| Compound | Space group | Theory | Remark | Result |
|---|---|---|---|---|
| TiVPd8 | P4/m, No. 83 | DFT-LDA | doubtful: it includes the strain energy of another functional's geometry | energy of mixing from TiPd4 and VPd4 in the I4/m structure 13.34 meV/atom |
| Hf6Mn3NiIr2 | Immm, No. 71 | r²SCAN+rVV10 | - | volume 16.1 Å³ per atom |
| Li2HfI6 | R-3, No. 148 | vdW-DF | - | volume 37.8 Å³ per atom |
| In3BAsSb3 | R3m, No. 160 | DFT (PBEsol) | - | bulk modulus 52 GPa |